Calculated properties

r2SCAN + T-matrix and Boltzmann transport predicts that an As dopant on an O site in bixbyite indium oxide (1×10²⁰ cm⁻³ defects in the +3 charge state, As displaced on relaxation into an interstitial–vacancy-like pair, without phonon–carrier scattering) (remark: this method missed its lab check on dopants that give free carriers) has a lattice thermal conductivity at 300 K (with only the defect's mass change) of 13.1 W/(m K). HSE06 (partly with r2SCAN force constants) + T-matrix and Boltzmann transport gives a H dopant on an O site in alpha-alumina (q = -2, S = 1/2, H displaced into an interstitial-vacancy-like configuration, defect density 1e20 cm⁻³, without electron-phonon scattering, isotropic average) (remark: the same calculation in r2SCAN missed its lab check on dopants that give free carriers; leaves out scattering by the defect's spin or reorientation) a lattice thermal conductivity at 300 K (with only the defect's mass change) of 37.0 W/(m K). HSE06 (partly with r2SCAN force constants) + T-matrix and Boltzmann transport predicts that W on In's site in zinc-blende InAs [F-43m] (charge +1, 2 unpaired electrons, no free-carrier scattering, 1e20 defects/cm³) (remark: the same calculation in r2SCAN missed its lab check on dopants that give free carriers; the defect's scattering is probably a little low; leaves out scattering by the defect's spin or reorientation) has a lattice thermal conductivity at 300 K (with only the defect's force-constant change) of 20.7 W/(m K). PBEsol (partly with r2SCAN force constants) + T-matrix and Boltzmann transport gives interstitial As in 4H-SiC [P63mc] (4H polytype, neutral, 1 unpaired electron, averaged over directions) (remark: the same calculation in r2SCAN missed its lab check; leaves out scattering by the defect's spin or reorientation; from a small supercell, whose images affect the defect strongly; rough, as a distortion around the defect is nearly unstable) a lattice thermal conductivity at 300 K (1e17 defects/cm³) of 420 W/(m K), a lattice thermal conductivity at 300 K (1e18 defects/cm³) of 382 W/(m K), a lattice thermal conductivity at 300 K (1e19 defects/cm³) of 267 W/(m K) and a lattice thermal conductivity at 300 K (1e20 defects/cm³) of 127 W/(m K). PBEsol (partly with r2SCAN force constants) + T-matrix and Boltzmann transport predicts that Ir on Ga's site in beta-Ga2O3 [C2/m] (octahedral Ga site, neutral, averaged over directions) (remark: the same calculation in r2SCAN missed its lab check) has a lattice thermal conductivity at 300 K (1e17 defects/cm³) of 17.0 W/(m K), a lattice thermal conductivity at 300 K (1e18 defects/cm³) of 16.9 W/(m K), a lattice thermal conductivity at 300 K (1e19 defects/cm³) of 16.8 W/(m K), a lattice thermal conductivity at 300 K (1e20 defects/cm³) of 15.3 W/(m K) and a lattice thermal conductivity at 300 K (1e21 defects/cm³) of 9.68 W/(m K). r2SCAN + T-matrix and Boltzmann transport predicts that C on O's site in rutile SnO2 [P42/mnm] (charge -1, 1 unpaired electron, no free-carrier scattering, 1e20 defects/cm³, averaged over directions) (remark: this method missed its lab check on dopants that give free carriers; the defect's scattering is probably a little low; leaves out scattering by the defect's spin or reorientation) has a lattice thermal conductivity at 300 K (with only the defect's force-constant change) of 42.6 W/(m K). PBEsol (partly with r2SCAN force constants) + T-matrix and Boltzmann transport predicts that a Se dopant on an O site in monoclinic hafnium oxide [No. 14] (3-fold coordinated O site, q = 0, Se off-center after relaxation, defect density 1e20 cm⁻³, orientational average) (remark: the same calculation in r2SCAN missed its lab check; the host's anharmonic force constants fit less well than usual) has a lattice thermal conductivity at 300 K (with only the defect's mass change) of 12.6 W/(m K) and a lattice thermal conductivity at 300 K (with only the defect's force-constant change) of 10.7 W/(m K). HSE06 (partly with r2SCAN force constants) + T-matrix and Boltzmann transport gives interstitial P in magnesium oxide (MgO) [No. 225] (charge state -1, free-carrier scattering neglected, defect concentration 1 × 10²⁰ cm⁻³) (remark: the same calculation in r2SCAN missed its lab check on dopants that give free carriers; the defect's scattering is probably a little low) a lattice thermal conductivity at 300 K (free paths limited by boundaries to 20 nm) of 13.4 W/(m K), a lattice thermal conductivity at 300 K (free paths limited by boundaries to 100 nm) of 19.0 W/(m K) and a lattice thermal conductivity at 300 K (free paths limited by boundaries to 1000 nm) of 24.7 W/(m K). PBEsol (partly with r2SCAN force constants) + T-matrix and Boltzmann transport predicts that a vanadium dopant on an In site in indium gallium zinc oxide (ZnInGaO4) [No. 160] (ordered supercell, q = +1, 1 unpaired e⁻, free carriers excluded as phonon scatterers, 1×10²⁰ defects/cm³, averaged over all directions) (remark: the same calculation in r2SCAN missed its lab check on dopants that give free carriers; the defect's scattering is probably a little low; leaves out scattering by the defect's spin or reorientation; the change in the bonds probably reaches beyond the atoms calculated; the real, disordered material conducts heat much less well; sensitive to a small gap between the defect's levels) has a lattice thermal conductivity at 300 K (free paths limited by boundaries to 20 nm) of 4.82 W/(m K), a lattice thermal conductivity at 300 K (free paths limited by boundaries to 100 nm) of 8.06 W/(m K) and a lattice thermal conductivity at 300 K (free paths limited by boundaries to 1000 nm) of 13.2 W/(m K). HSE06 (partly with r2SCAN force constants) + T-matrix and Boltzmann transport gives interstitial C in wurtzite zinc oxide [No. 186] (charge state +1, 1 unpaired electron, free-carrier scattering neglected, defect concentration 1×10²⁰ cm⁻³, directionally averaged) (remark: the same calculation in r2SCAN missed its lab check on dopants that give free carriers; the defect's scattering is probably a little low; leaves out scattering by the defect's spin or reorientation; from a small supercell, whose images affect the defect strongly; rough, as an atom is too loosely held to be harmonic) a lattice thermal conductivity at 300 K (with only the defect's force-constant change, as if it had no mass) of 35.5 W/(m K). HSE06 (partly with r2SCAN force constants) + T-matrix and Boltzmann transport gives interstitial P in zincblende aluminum arsenide [No. 216] (charge state -1, free-carrier scattering neglected, defect concentration 1 × 10²⁰ cm⁻³) (remark: the same calculation in r2SCAN missed its lab check on dopants that give free carriers; the defect's scattering is probably a little low; from a small supercell, whose images affect the defect strongly) a lattice thermal conductivity at 300 K (with only the defect's force-constant change, as if it had no mass) of 30.1 W/(m K).